Calculated properties

formula, space group, case, theory, remark, result
strontium oxyorthosilicate (Sr3SiO5), #130, "Si-site Sb (SbSi), 1/4 substitution", r²SCAN, -, net spin magnetization integrated over the cell 1 μ_B; largest local magnetic moment (spin contribution) 0.245 μ_B
Hf3Zr2SSe9, #156, "Se-site Sb (SbSe) (site 1 of 9), 1/36 substitution", r²SCAN+D3(BJ), "doubtful: the moment doesn't fit the electron count, so bands are partly filled on this k-mesh", net spin magnetization integrated over the cell 0.556 μ_B; largest local magnetic moment (spin contribution) 0.194 μ_B
Sc5Al3N8, #81, "neutral N vacancy defect (VN) (next to 2 Al and 2 Sc), periodic cell with 32 atoms", rMS-RPBEl, -, net spin magnetization integrated over the cell 0.998 μ_B; largest local magnetic moment (spin contribution) 0.136 μ_B
Cs2LiCoC6N6, #225, "neutral C interstitial (C_{i}), periodic cell with 32 atoms", revTPSS, -, net spin magnetization integrated over the cell 2 μ_B; largest local magnetic moment (spin contribution) 0.916 μ_B
MoSSe, #156, "Se-site As (AsSe) (site 1 of 3), dopant: As, 8.33%", rev-vdW-DF2, "doubtful: the moment doesn't fit the electron count, so bands are partly filled on this k-mesh", net spin magnetization integrated over the cell 0.749 μ_B; largest local magnetic moment (spin contribution) 0.101 μ_B
Ba3CaGe2O8, P-3m1, "Cl substituting for O (2-fold site), 1 in 16", PBEsol+D3, -, net spin magnetization integrated over the cell 1 μ_B; largest local magnetic moment (spin contribution) 0.407 μ_B
johachidolite (CaAlB3O7), -, "neutral B vacancy defect (VB) (site 1 of 2), periodic cell with 48 atoms", r²SCAN, -, net spin magnetization integrated over the cell 3 μ_B; largest local magnetic moment (spin contribution) 0.508 μ_B
MgGaAlO4, #8, "neutral Al vacancy defect (VAl) (6-fold site), periodic cell with 28 atoms", PBEsol+SOC, -, net spin magnetization integrated over the cell 3 μ_B; largest local magnetic moment (spin contribution) 0.557 μ_B; largest single-atom μ_orb (magnitude) 0.004 μ_B
InYAl2N4, #156, "neutral In interstitial (In_{i}), +3% biaxial epitaxial strain on (0001) (ordered-phase indexing), 32-atom simulation cell", HSE06, doubtful, net spin magnetization integrated over the cell 0.500 μ_B; largest local magnetic moment (spin contribution) 0.095 μ_B
zircon-type ScVO4, I41/amd, "Se substituting for V, 1 in 6", PBEsol, "doubtful: the k-mesh, or the interpolation on it, may be too coarse", net spin magnetization integrated over the cell 0.111 μ_B; largest local magnetic moment (spin contribution) 0.017 μ_B
Cs2OsO2Cl4, #139, "Cl-site S (SCl), dopant: S, 6.25%", optB88-vdW, -, net spin magnetization integrated over the cell 1 μ_B; largest local magnetic moment (spin contribution) 0.565 μ_B
TiSn3S8, C2/m, "Cr substituting for Sn (site 1 of 2), 1 in 6", LDA, "doubtful: the run may have ended in a false, metastable or unconverged electronic or spin state", net spin magnetization integrated over the cell 0.000 μ_B; largest local magnetic moment (spin contribution) 0.000 μ_B
NiTeO4, #14, "O-site N (NO) (next to 2 Ni and 1 Te), 1/24 substitution", r²SCAN+rVV10, -, net spin magnetization integrated over the cell 1 μ_B; largest local magnetic moment (spin contribution) 1.705 μ_B
SiSe2, P21/c, "Re substituting for Si (site 2 of 2), 1 in 8", HSE06+D3(BJ), -, net spin magnetization integrated over the cell 1 μ_B
NpOSe, #129, "neutral Se vacancy defect (VSe), periodic cell with 24 atoms", r²SCAN, -, net spin magnetization integrated over the cell 26 μ_B; largest local magnetic moment (spin contribution) 3.435 μ_B
Zn6S3Se2Te, #8, "S-site Sb (SbS) (site 2 of 3), 1/9 substitution", r²SCAN, -, net spin magnetization integrated over the cell 0.942 μ_B; largest local magnetic moment (spin contribution) 0.232 μ_B
TiSnPt2S8, #10, "neutral antisite Sn on the S sublattice (SnS) (site 4 of 4), periodic cell with 24 atoms", PBEsol, doubtful, net spin magnetization integrated over the cell 0.000 μ_B
Ag2Ga2S3Te, #5, "S-site P (PS) (site 1 of 2), 1/12 substitution", DD-r²SCANH, doubtful, net spin magnetization integrated over the cell 1 μ_B
Cs3Li3As2, #166, "neutral Li vacancy defect (VLi), periodic cell with 32 atoms", PBEsol, -, net spin magnetization integrated over the cell 1 μ_B; largest local magnetic moment (spin contribution) 0.170 μ_B
Cu2HgSiS4, #31, "Hg-site Re (ReHg), 1/4 substitution", r²SCAN, -, net spin magnetization integrated over the cell 1 μ_B; largest local magnetic moment (spin contribution) 0.384 μ_B
huntite (CaMg3C4O12), -, "O-site P (PO) (site 2 of 3), 1/24 substitution", PBEsol, -, net spin magnetization integrated over the cell 1 μ_B; largest local magnetic moment (spin contribution) 0.224 μ_B
AcMnOTe2, #12, "neutral H interstitial (H_{i}), periodic cell with 30 atoms", HSE06, not the ground state, net spin magnetization integrated over the cell 24.5 μ_B; largest local magnetic moment (spin contribution) 4.354 μ_B
Ca4PrB3O10, Cm, "neutral B vacancy (site 1 of 2), 36-atom cell", mBEEF, -, net spin magnetization integrated over the cell 3 μ_B; largest local magnetic moment (spin contribution) 1.651 μ_B
HfSiO4, I41/amd, "Ba substituting for Hf, 1 in 8", r²SCAN, -, net spin magnetization integrated over the cell 2 μ_B; largest local magnetic moment (spin contribution) 0.182 μ_B
Al2SnO5, #63, "neutral Sn vacancy defect (VSn), periodic cell with 48 atoms", MN15-L, -, net spin magnetization integrated over the cell 4 μ_B; largest local magnetic moment (spin contribution) 0.739 μ_B
RbLiCrO4, P63, "Hg substituting for Li, 1 in 6", LDA, -, net spin magnetization integrated over the cell 0.999 μ_B; largest local magnetic moment (spin contribution) 0.360 μ_B
CsKS, #129, "neutral K vacancy defect (VK), periodic cell with 24 atoms", PBEsol+D3(BJ), -, net spin magnetization integrated over the cell 0.953 μ_B; largest local magnetic moment (spin contribution) 0.089 μ_B
iron(II) pyrophosphate (Fe2P2O7), #12, "neutral O vacancy defect (VO) (site 3 of 3), periodic cell with 33 atoms", PBEsol+U, -, net spin magnetization integrated over the cell 24 μ_B; largest local magnetic moment (spin contribution) 3.769 μ_B
MgCN2, I-42d, "B substituting for C, 1 in 8", r²SCAN, -, net spin magnetization integrated over the cell 1 μ_B; largest local magnetic moment (spin contribution) 0.259 μ_B
TiVMo2O10, #75, "Mo-site Nb (Nb_{Mo}), 1/4 substitution", N12, -, net spin magnetization integrated over the cell 1.001 μ_B; largest local magnetic moment (spin contribution) 0.410 μ_B
CaMgGa2, #225, "Mg-site Mn (MnMg), 1/8 substitution", LDA, "doubtful: the moment doesn't fit the electron count, so bands are partly filled on this k-mesh", net spin magnetization integrated over the cell 3.662 μ_B; largest local magnetic moment (spin contribution) 3.521 μ_B
BeHg2Te3, #156, "Te-site Bi (BiTe) (site 4 of 6), 1/24 substitution", PBEsol, "doubtful: the moment doesn't fit the electron count, so bands are partly filled on this k-mesh", net spin magnetization integrated over the cell 0.685 μ_B; largest local magnetic moment (spin contribution) 0.074 μ_B